First-principles data

| Crystal | Space group | Case | Functional | Formation energy [eV atom⁻¹] | measured |
|---|---|---|---|---|---|
| Zn<sub>2</sub>GeTe<sub>4</sub> | I-42m | - | r2SCAN+rVV10 | -0.3 | - |
| MgHfPt<sub>2</sub>Sb<sub>2</sub> | I-42d | - | optB86b-vdW | -0.8 | - |
| cubic Ni22ZnB6 | Fm-3m, no. 225 | - | GGA-PBEsol | -0.2 | - |
| BaCO3 | R-3c | - | PBE0 | -2.3 | BaCO3 (witherite, Pnma): formation enthalpy = -291.3 kcal/mol (single crystal, 298 K) |
| LiFeMoO<sub>4</sub>Cl | P2<sub>1</sub>/m | - | r2SCAN+U | -1.9 | - |
| Nb<sub>2</sub>Rh<sub>6</sub>B | P6<sub>3</sub>mc | - | r²SCAN | -0.5 | - |
| Zr<sub>2</sub>Fe<sub>3</sub>Ga | R-3m | - | GGA-PBE | -0.4 | - |
| MgNiO2 | C2/m | - | r²SCAN | -2.1 | - |
| ordered Sn<sub>0.5</sub>Si<sub>0.5</sub>O<sub>2</sub> | I4<sub>1</sub>/amd | spin polarization neglected | r²SCAN | -2.3 | - |
| La<sub>5</sub>FePb<sub>3</sub> | P6<sub>3</sub>/mcm | - | r²SCAN | -0.5 | - |
| Sr<sub>6</sub>Bi<sub>2</sub>O<sub>9</sub> | P2 | - | r²SCAN | -2.4 | - |
| Na3NiF6 | C2/m | - | r2SCAN+U | -2.6 | - |
| NpPd<sub>2</sub>Ge<sub>2</sub> | I4/mmm | - | r²SCAN | -0.7 | - |
| Mn<sub>2</sub>Ni<sub>2</sub>GeSb | I-42d | - | r²SCAN | -0.3 | - |
| MnNbBO<sub>5</sub> | C2/c | - | r2SCAN+U | -2.6 | - |
| Ti<sub>3</sub>W<sub>2</sub>N<sub>6</sub> | I-4m2 | - | r²SCAN | -1.1 | - |